Simulation summary

Mg2In12Sn10PTe23 in Imm2, (010) surface; RPBE (remark: relaxed again to a volume 8% larger than its try's); adsorption energy of H by RPBE -0.24 eV; adsorption energy of OH by RPBE 0.10 eV; adsorption energy of H less that of OH by RPBE -0.35 eV
Hf2Ni3Pd3 in P3m1, (0001) surface, slab: large; RPBE; adsorption energy of H by RPBE -0.52 eV; adsorption energy of CO by RPBE -1.03 eV; adsorption energy of H less that of CO by RPBE 0.51 eV
τ-boride Ni21B6Sb2(100) surface; RPBE; adsorption energy of H by RPBE -0.49 eV; adsorption energy of OH by RPBE -0.47 eV; adsorption energy of H less that of OH by RPBE -0.02 eV
IrSiTe in Pbca, (001) surface; RPBE; adsorption energy of H by RPBE 0.20 eV
tetragonal Al7Cu9Te16(201) surface in P-4; RPBE; adsorption energy of H by RPBE 0.00 eV; adsorption energy of CO by RPBE -0.48 eV; adsorption energy of H less that of CO by RPBE 0.48 eV
monoclinic Ga3Mo3Si2As(20-1) surface in C2; RPBE; adsorption energy of H by RPBE -0.26 eV
MnAu3Pb2Sn2 in P-3m1, (10-10) surface; RPBE; adsorption energy of H by RPBE 0.06 eV; adsorption energy of CO by RPBE -0.84 eV; adsorption energy of H less that of CO by RPBE 0.90 eV
NiTi2Te4 in C2/m, (001) surface, slab: large; RPBE; adsorption energy of H by RPBE 0.75 eV; adsorption energy of CO by RPBE -0.24 eV; adsorption energy of H less that of CO by RPBE 0.98 eV
orthorhombic TaSr2Na3O6(103) surface in Fddd; RPBE; adsorption energy of H by RPBE 0.32 eV
TaMnGa2Al4 in P4/mmm, (112) surface, slab: large; RPBE; adsorption energy of H by RPBE -0.21 eV
epsilon-NiIn in P6/mmm, (0001) surface, slab: large; RPBE; adsorption energy of H by RPBE -0.69 eV; adsorption energy of Cl by RPBE -0.97 eV; adsorption energy of H less that of Cl by RPBE 0.28 eV
trigonal Ga6CuNi2Co in P3m1; RPBE; adsorption energy of H by RPBE -0.18 eV; adsorption energy of OH by RPBE 0.02 eV; adsorption energy of H less that of OH by RPBE -0.20 eV